1. Be2YbN2 in P-3m1: r²SCAN volume 9.1 Å^3/atom